Simulation summary

Task: estimate the r2SCAN ΔSCF on r2SCAN+rVV10 geometries result for a surface Hf atom (bonded to 6 O, and to O of the adsorbate; 3.1 Å below the adsorbate-free surface's top heavy atom) beside reacted hexafluoroacetylacetone (enol) (split into C5HF6O2 (on Hf) and H (on O)) on amorphous HfO2 with 6.7 OH groups/nm² (surface concentration Γ = 0.84 nm⁻²) (remark: its lab check passed, but had no case like this; one small patch, and a learned potential made the glass; its calibration, in a metal, may not carry over; other products may be lower; less sure for a transition metal in a compound).
Answer: Hf 4f7/2 binding energy (referenced to the vacuum level of the adsorbate-free surface, calibrated to one measured line) 21.17 eV

Q: What does r2SCAN+rVV10//rev-vdW-DF2 give for PtF6* + SiCl3* → PtF5* + SiCl3F* on the Si-terminated PtSi(011) surface (b < a < c) (remark: this method puts whole depositions too far uphill)?
A: The ΔEr (each adsorbed species calculated separately) is -1.13 eV.

Q: What does r2SCAN meta-GGA give for a vacancy of In in InGaZnO4 (P2/m) (with its cations ordered, on the In site with 6 O neighbours at a mean 2.19 Å, net spin 1 μB at charge -2 and 0 μB at charge -3) (remark: such energies were too low in their lab check)?
A: The vertical optical emission energy, conduction band to defect, charge -2 before capture is 0.70 eV and the Franck-Condon photoionization energy for hole release from charge -2 is 1.10 eV.

Task: estimate the r2SCAN with a full core hole result for the mean spectrum of 8 random O atoms in amorphous Ga2O3 (defect-free, quenched sample 3, 1 eV broadening, energy scale calibrated to ZnO's measured peak) (remark: not checked against measurements; a learned potential made the glass).
Answer: σ_peak (O K-edge absorption, 1st of 2 peaks) 1.06 Mb and O K-edge absorption cross section at the 2nd of 2 peaks 0.88 Mb